DFT results

PBEsol on HSE06 geometries gives Au on Al's site in wurtzite AlN (P63mc) (charge 0, spin 1, about C1 symmetry, nucleus: N with 3 Al at 1.86 to 1.89 Å and 1 Au at 2.18 Å, 2.18 Å from the atom with the most spin) a ¹⁴N isotropic hyperfine coupling constant of 8.45 MHz, a nitrogen-14 anisotropic hyperfine parameter (A∥ − a)/2 of 7.98 MHz, a ¹⁴N quadrupole coupling constant e²qQ/h of 3.69 MHz and a Voronoi spin population of the atom of 0.347 electrons.